Simulation summary

Formula & Space group & Case & Method & Remark & Result \\
\hline
trigonal IrNi$_{2}$Si$_{6}$ & No. 164 & - & PBEsol & - & ρ 6.390 g/cc; mean nearest-neighbour distance 2.345 angstrom; unit-cell parameter a 3.886 angstrom; lattice constant c 9.501 angstrom; average of the 8 shortest interatomic distances from the Ir site 2.425 angstrom \\
Pb2SeS & P-4m2 & - & LDA & - & electron effective mass 0.47 m0 \\
monoclinic In$_{2}$GaPAs$_{2}$ & No. 8 & -1% (001) biaxial strain & PBEsol & - & volume 25.0 Å3/atom \\
trigonal B$_{2}$NAs & No. 156 & - & GFN1-xTB (tight binding) & - & volume 9.8 Å3/atom \\
orthorhombic Na$_{9}$Ga$_{4}$ & No. 63 & -1.5% (001) biaxial strain & r2SCAN & - & distance from Ga to its farthest first-shell neighbor 2.476 angstrom; out-of-plane strain normal to (001) 0.349 % \\
TiSSe & - & two-dimensional (2D) nanosheet & RPBE & - & E$_{vac}$ − E$_{F}$ 5.35 eV \\
trigonal InGaPAs & No. 156 & +2.4% biaxial (0001) strain at constant perpendicular cell length & PBEsol & without LO-TO splitting & highest-frequency Γ mode without LO–TO splitting 304 cm⁻¹ \\
tetragonal Al$_{3}$Ti$_{2}$N$_{3}$O$_{4}$ & No. 119 & - & PBEsol & doubtful & density of states within about 0.4 eV of the Fermi energy 0.330 states/eV per atom \\
Mn3Ag2Cu5 & P4/mmm & -0.8% biaxial strain in the (001) plane & LDA & - & net spin moment 1.05 μ_B/atom \\
rhombohedral ordered Sn$_{0.125}$Si$_{0.875}$ & No. 146 & - & LDA & without LO-TO splitting & highest-frequency Γ mode without LO–TO splitting 475 cm⁻¹ \\
triclinic Zr$_{3}$Se$_{2}$S$_{4}$ & No. 2 & +0.5% (001) biaxial strain & PBEsol & - & direction-averaged hole mass m$_{h}$ (harmonic mean) 0.678 m0 \\
tetragonal Hf$_{3}$Nb$_{2}$O$_{10}$ & No. 139 & -2.4% (001) biaxial strain & PET-MAD-S 1.6 (machine-learned potential) & - & volume 10.2 Å3/atom \\
Ge2Si5C5 & Cm & at 8 GPa & PBE & doubtful: the cells may differ in a second way, such as a distortion that only some of them made, so their differences needn't come from the stated change & volume 12.5 Å3/atom \\
MnCoPd2 & Pmmm & - & PBE & - & net spin moment 0.00 μ_B/atom \\
ScLaGeI2 & - & nanosheet, at the lattice parameters of LaYGeI2 & HSE03 & doubtful & VBM depth below vacuum 4.92 eV \\
CrCl3 & - & sheet, +3% biaxial strain in its plane & PBE & - & VBM depth below vacuum 6.81 eV \\